| Compound | Space group | Case | Functional | Remark | Result |
|---|---|---|---|---|---|
| the aqueous cleavage of the Si-N bond of Si(NH2)2F-NHSiH3 (a cluster model of silicon nitride) by HF2⁻ | - | 1 further explicit water, etchant at 1 mol/L, associative path | LC-ωPBE-D3(BJ)/SMD//B3LYP-D4 | this method missed its lab check; the change with temperature is unreliable; probably overstates the barrier, as another protonated group would leave first; with so few waters the separated reactants lie too high, so the etchant seems too reactive; ωB97M-V's Si-N barriers are far below those from measured etch rates | log10 of the per-bond transition state theory rate in s⁻¹ at 80 °C in 1 M etchant 4.2 |
| SiMe3(OH) adsorbed on Si0.5Ge0.5(100)-(2×1), with one H on each dimer atom | - | adsorbed without dissociation, 0.82/nm² | RPBE-D3//r²SCAN+rVV10 | not checked against measurements; one random arrangement of the alloy | binding energy to the surface (negative if bound) -0.39 eV |
| a bilayer of H-MoSTe (S-Mo-Te from the bottom) on WSe2 in AbA BcB stacking | - | sites lettered from the bottom, anions in capitals, strained to a common lattice | rev-vdW-DF2 with spin-orbit coupling | not checked against measurements | valence band maximum at the Γ point with respect to the top-surface vacuum level -3.847 eV; wavefunction weight on layer 1 from the bottom at the valence band edge Ev 59 %; wavefunction weight on layer 2 from the bottom at the valence band edge Ev 41 %; conduction band minimum at 0.56 of the way along Γ–K relative to the top vacuum level -3.522 eV; layer 1 contribution to the CBM (layers counted from the bottom) 2 %; layer 2 contribution to the CBM (layers counted from the bottom) 98 % |
| amorphous phase of In-Ga-Zn-O with 3:1:2 cation stoichiometry | - | In atom (with a share of the trapped electrons; neighbours O at 2.11, 2.22, 2.23 and 2.41 Å; nearest metal In at 2.84 Å; 5.45 Å from the defect) at interstitial H (charge -1; as a hydroxyl; nearest metals Ga at 2.4 Å, In at 2.6 Å, Zn at 2.7 Å, In at 2.7 Å and In at 2.9 Å) | HSE06 ΔSCF on r²SCAN geometries | not checked against measurements; a learned potential made the glass; metals trap two of the electrons, and in HSE06 such forms are almost never as stable as charge +1; includes a lasting rearrangement of the glass; without the cell's charged background, about 0.2 eV higher per unit of positive charge | XPS chemical shift ΔEb of the In 3d level relative to its mean in the defect-free film -0.08 eV |
| wurtzite AlN with Zn on 12.5% of the cation sites and compensating vacancies on 4.17% of the N sites | - | stress-free, one quasi-random Al42Zn6N46 cell, uniform polarization reversal through the layered hexagonal structure | r²SCAN+rVV10 | - | half the switched polarization along c 123.6 μC cm⁻²; mean anion travel with respect to the cation sublattice 1.155 Å; average dynamical charge per anion along the switching path -2.97 e |
| alumina | R3̄c, No. 167 | corundum-type, under pure shear stress along [21̄1̄0] on (0001) | r2SCAN | - | d(Al–O) of the most stretched bond at shear strain γ = 17.5% 2.371 Å; d(Al–O) of the most stretched bond at shear strain γ = 19.2% 2.429 Å; d(Al–O) of the most stretched bond at shear strain γ = 21% 2.034 Å |
| amorphous phase of In-Ga-Zn-O with 3:1:1 cation stoichiometry | - | O atom (neighbours Ga at 1.85 Å (which has 3 O), In at 2.26 Å (6 O), In at 2.35 Å (6 O), In at 2.51 Å (7 O); 3.23 Å from the defect) at an O vacancy (charge +1; the missing O was bonded to 3 In and 1 Ga; nearest metals In at 1.9 Å, Ga at 2.0 Å, In at 2.7 Å, In at 2.7 Å and In at 3.6 Å) | LAK on r²SCAN geometries | not checked against measurements; a learned potential made the glass; this form is never the stable one in HSE06 | ¹⁷O isotropic hyperfine coupling constant -26.3 MHz; principal ¹⁷O hyperfine coupling constant of smallest magnitude -17.8 MHz; principal value of A(¹⁷O) with the second-largest magnitude -18.4 MHz; largest-magnitude principal value of the ¹⁷O hyperfine tensor -42.7 MHz |
| Al-substituted Pbca ZrO₂ (antipolar orthorhombic), Al/(all cations) = 6.25%, compensating O vacancy site fraction = 1.56% | - | -1% biaxial strain relative to the polar phase's (111) plane, lowest-energy orientation for this phase, one Zr₃₀Al₂O₆₃ SQS cell | PBEsol | not checked against measurements | calculated electronic band gap (counting any defect levels) 3.70 eV |
| PhEt adsorbed on Mo(110) | - | PhEt: ethylbenzene | rev-vdW-DF2 | - | ΔE_ZPE,ads -0.11 eV; q_Bader(ads) -0.95 e; ΔΦ_ads at an area of 1.12 nm² per adsorbate -0.82 eV; ω_max of the adsorbate (harmonic) 3067 cm^-1 |
| a-Si₃N₄ slab terminated by NH₂ (4.3 nm⁻²) and NH (4.3 nm⁻²) | - | (benzene)(1,3-cyclohexadiene)ruthenium adsorbed on a full inhibitor layer of acetic acid (bound by AcOH + NH2* → C2H3O2* + NH3; 4.3 per nm²), less one molecule per cell,, 1.16 nm² supercell | HSE06-D3(BJ)//r²SCAN+rVV10 | not checked against measurements; one patch of a glass that a learned potential made; the slab has a lower form | energy change on adsorption of the intact molecule (negative if bound) -0.85 eV |
| amorphous SiO2 with 4.1 OH per nm² | - | reaction O-H* + Ru(EtCp)2 → O-Ru(EtCp)* + EtCpH (Ru(EtCp)2 = bis(ethylcyclopentadienyl)ruthenium) at a full inhibitor layer of trimethoxy(phenyl)silane (bound by SiPh(OMe)3 + H* → SiC8H11O2* + CH4O; 2.1 per nm²), less one molecule per cell,, 1.45 nm² cell | HSE06-D3(BJ)//r²SCAN+rVV10 | not checked against measurements; one patch of a glass that a learned potential made; the reference layer relaxed to a lower form; the slab has a lower form | ETS − E(separated reactants) 1.10 eV; ETS − EIS, with the adsorbed state as initial state (IS) 2.15 eV; ΔE_rxn (separated reactants → adsorbed products) 0.54 eV; E(separated products) − E(separated reactants) 2.12 eV |
| rutile-type ruthenium dioxide | - | - | optB88-vdW | open d shells are described poorly without a U | relaxed volume difference with respect to the rev-vdW-DF2 value 1.0 % |
| carbon | Fd3̄m, No. 227 | Mg-O pair (Mg(C)–O(C)), charge -2, atom: Mg with 1 O at 1.72 Å and 10 C at 1.85 to 2.58 Å, part of the defect | HSE06 ΔSCF on r²SCAN geometries | such values missed their lab check, which had only other elements; the frozen core may make Mg's shifts 10 to 20% too large | Mg 2p core-level binding energy shift relative to substitutional Mg on the C site in charge state -2 1.04 eV |
| the gas-phase reaction [ZnCl(OtBu)]2 → 2 ZnCl(OtBu) | - | - | a collision-limit estimate on r²SCAN-D4//PBE0-D3(BJ) | not checked against measurements | log10 of an upper bound on the high-pressure rate constant in s⁻¹ at 200 °C -2.2; log10 of an upper bound on the high-pressure rate constant in s⁻¹ at 300 °C 1.6; log10 of an upper bound on the high-pressure rate constant in s⁻¹ at 400 °C 4.3 |
| silicon (100) surface, 2×1 dimer reconstruction, with one hydrogen atom on each dimer atom | - | reaction Si-H* + SiH3Cl → Si-SiH3* + HCl, at a gas pressure of 10 Pa, in a 1.18 nm² simulation cell | transition-state theory on ωB97M-V//r²SCAN+rVV10 | r2SCAN+rVV10 missed its lab check on sticking probabilities; with estimated vibrations | log k (base 10, k in s⁻¹) for the surface reaction from the adsorbed state at 250 °C -6.0 |
| cyclo[CH(SiH)CHCHCHCH] adsorbed on Si-terminated C54-TiSi2(111) | - | - | rev-vdW-DF2 | - | q_Bader(ads) -0.09 e; ΔΦ_ads at an area of 1.36 nm² per adsorbate -0.35 eV; ω_max of the adsorbate (harmonic) 3134 cm^-1 |
| wurtzite Al₀.₆₇Sc₀.₃₃N co-doped with Mg (8.33% of cation sites) and Ti (8.33% of cation sites) | - | relaxed lattice parameters and positions (zero stress), one Al₂₄Sc₁₆Ti₄Mg₄N₄₈ SQS, no configurational averaging | PBEsol | the same calculation in r2SCAN+rVV10 missed its lab check; functionals disagree widely | electromechanical coupling coefficient k_t² 51.0 % |
| wurtzite zinc oxide | - | Sb-on-Zn substitution, charge +2, spin 1/2, about C3v symmetry, nucleus: O with 1 Sb at 1.99 Å and 3 Zn at 2.09 Å, 1.99 Å from the atom with the most spin | DD-PBE0 on HSE06 geometries | this charge is never the stable one | a_iso(¹⁷O) -113 MHz; anisotropic ¹⁷O hyperfine coupling constant b (A∥ = a + 2b) -20.5 MHz; ¹⁷O nuclear quadrupole coupling e²Qq/h -3.91 MHz; N↑ − N↓ in the atom's Voronoi cell 0.122 electrons |
| P42/nmc Hf₀.₅Zr₀.₅O₂ containing 3.12 cation% Y, 3.12 cation% Ga and compensating vacancies on 1.56% of O sites | - | relaxed lattice parameters and positions (zero stress), one Hf₁₅Zr₁₅YGaO₆₃ SQS, no configurational averaging | r2SCAN | the same calculation in r2SCAN+rVV10 missed its lab check; the tetragonal cell is distorted, and is tetragonal only on average; linear only in small fields | one third of the trace of the static dielectric tensor at fixed strain 41.8; smallest eigenvalue of the static εr tensor at zero strain change 19.4; intermediate principal value of the clamped static dielectric tensor 45.1; largest principal static dielectric constant at fixed strain 60.8 |
| aqueous cleavage of the Si-Si bond of Si(OSiH3)(SiH3)(OH)-SiH3 (a cluster model of silicon with oxygen) by OH⁻ | - | associative attack at 1 molar etchant, with 3 more water molecules included explicitly | ωB97M-V/SMD//B3LYP-D4 | this method missed its lab check | E_elec(PC) rel. to isolated reactants -190.2 kJ/mol |
| perovskite-phase SrHfO₃ | - | (111) thin film at a biaxial misfit strain of 0%, Pnma symmetry | r²SCAN+rVV10 | not checked against measurements | effective co-ordination number of hafnium 6; maximum displacement of hafnium atoms from their ideal sites 0.00 Å; maximum displacement of oxygen atoms from their ideal sites 0.41 Å |
| neutral O atom interacting with a second neutral O atom in vacuum | - | unrestricted formalism, lowest electronic state obtained | scalar-relativistic r²SCAN | - | net number of unpaired spins at a separation of 0.07 Å 2; net number of unpaired spins at a separation of 0.1 Å 2; net number of unpaired spins at a separation of 0.125 Å 2; net number of unpaired spins at a separation of 0.15 Å 2; net number of unpaired spins at a separation of 0.2 Å 2; net number of unpaired spins at a separation of 0.3 Å 2 |
| ruthenium aluminide | Pm3̄m, No. 221 | step (edge ∥ [011]) on the (100) surface (Al termination), unreconstructed, one layer high, from the vicinal (2 -1 1) surface with terraces 4.2 Å wide, second lowest-energy edge termination in PBEsol at midway chemical potentials, whose least coordinated atom is Al with 4 neighbours, with 1 more Al atom per period than the crystal and its terraces would have, for the Al atom with 13 neighbours within 3.09 Å | PBEsol | - | atomic shift from the bulk-truncated position perpendicular to the vicinal plane (positive toward the vacuum) -0.01 Å; mean bond strain with respect to the bulk crystal -0.4 % |
| Pca2₁ ZrO₂ with Ga on 6.25% and Nb on 6.25% of the cation sites | - | zero stress, single Zr₂₈Ga₂Nb₂O₆₄ SQS, homogeneous polarization switching via the tetragonal phase | r²SCAN+rVV10 | not checked against measurements | ferroelectric switching barrier 20.5 meV per formula unit; energy offset of the reversed-polarization state from the starting state, without dopant migration 3.0 meV per formula unit; half the switched polarization along c 48.8 μC cm⁻² |